DFT results

dried a-SiO2 with strained, exposed Si sites and 1.4 free OH/nm², reaction SiH3Cl → SiH3* + Cl* (opening one of the surface's Si-O bonds), 1.45 nm² slab cell, gas phase at 10 Pa | transition-state theory on optB88-vdW//r²SCAN+rVV10 (remark: r2SCAN+rVV10 missed its lab check on sticking probabilities; an unconfirmed saddle; one patch of a glass that a learned potential made; the slab has a lower form; with estimated vibrations) | Arrhenius activation energy E_a with the adsorbed state as initial state, T = 250 °C: 0.35 eV | log10 of the surface reaction rate constant relative to the adsorbed state, k in s⁻¹, T = 250 °C: 8.6 | lg(k_rev/s⁻¹), T = 250 °C: 1.7 | base-10 logarithm of the per-site forward rate in s⁻¹ at 250 °C, assuming no reverse reaction: 1.5